Computed values

At the r²SCAN level, one additional W atom in an amorphous SiOₓ network with x = 1.5 (q = +1, average of the lowest-energy sites of the cells) (remark: this method missed its lab check; the glass is a bond-switching model) shows a separation of the tungsten atom from its closest neighbor of 2.09 angstrom.
According to r²SCAN, amorphous GeSe with one added W atom (q = +6, average of the lowest-energy sites of the cells) (remark: this method missed its lab check; a learned potential made the glass) has a separation of the tungsten atom from its closest neighbor of 2.48 angstrom.